Within DFT-r2SCAN, the LiNbO3-type TiZnO₃(112̄0) surface (terminated by a half layer of O, with a half layer of O and O beneath) is found to have an outer atoms move out from slab middle (O) of -0.69 Å. Within DFT-r2SCAN, a self-trapped hole in ordered Hf₀.₇₅Zr₀.₂₅O₂ (I4̄2m) is found to have a trapping energy of 0.64 eV, a level above valence band of 1.90 eV, a distortion energy of 1.26 eV and a hopping barrier of 0.31 eV. A dilute Hf solute in MnP-type NiSi (Pnma) was studied in DFT-r2SCAN (remark: it replaces Si; with a chemical potential of -0.31 eV for the replaced atom), where its heat of solution from its element equals 0.38 eV. Within r2SCAN+rVV10 with HSE06 band edges, a S atom occupying a P lattice site (S(P)) in monoclinic GeP (C2/m) (Wyckoff site 4i, x = 0.04, y = 0, z = 0.33) (remark: further charges may be stable) is found to have an emission width at 300 K (hole capture at charge -1) of 0.32 eV.